Computed values

When the etch step (*O)Si(CH3)3 + COF2(g) → (*O)SiF(CH3)2 + CH3(COF)(g) (COF2 replacing CH3) on α-cristobalite SiO2(101) with surface densities of 2.4 × 10^14 cm⁻² OSiMe3 and 2.4 × 10^14 cm⁻² OH (in-plane supercell area: 1.63 nm2) is calculated with ωB97M-V//r2SCAN+rVV10 (remark: r2SCAN+rVV10 missed its lab check on barriers; the saddle may be that of another motion), the activation energy from the adsorbed state is 1.73 eV, the transition state energy with respect to the separated reactants is 1.39 eV, the transition-state energy relative to the adsorbed products is 3.94 eV and the overall barrier including desorption (largest rise from any state to a later one) is 1.73 eV.